r2SCAN+rVV10 predicts that a polar o-phase (Pca21) ZrO2 (011) film with 4 layers of metal ions and vacuum on both sides (polar axis c, with 3 H2O taken up on each face and 1 × (H⁺ taken off on the positive face and H⁺ added on the negative face) per 38 Å² cell) (remark: the same calculation in HSE06 missed its lab check; some molecules are loosely bound and turn easily; sensitive to the arrangement of H; the k-mesh can miss a band edge) has a bulk-referenced IP on the positive side of the polarization of 6.79 eV and a bulk-referenced ionization potential of the negatively polarized surface of 6.76 eV.
one-shot HSE06 on r2SCAN+rVV10 orbitals and geometries gives an isolated slab with 6 metal-atom layers built from bulk P21/c Hf0.5Zr0.5O2 in the (100) orientation (Hf and Zr in alternate planes, at +1.5% biaxial strain, bare) (remark: this method missed its lab check; the k-mesh can miss a band edge) a mean bulk-based ionization potential (IP) of the top and bottom surfaces of 8.62 eV.
one-shot HSE06 on r2SCAN+rVV10 orbitals and geometries gives a polar o-phase (Pca21) HfO2 (011) film with 8 layers of metal ions and vacuum on both sides (polar axis c, with 1 × (Cl⁻ added on the positive face and H⁺ added on the negative face) per 37 Å² cell) (remark: not checked against measurements; sensitive to the arrangement of H; the k-mesh can miss a band edge) an ionization energy at the positive polar face of 9.10 eV, an ionization potential of the negatively polarized surface of 6.37 eV, an electron affinity (EA) on the face with positive polarisation charge of 3.95 eV, a P− surface electron affinity of 1.23 eV and a theoretical energy gap (counting any surface states) of 5.14 eV.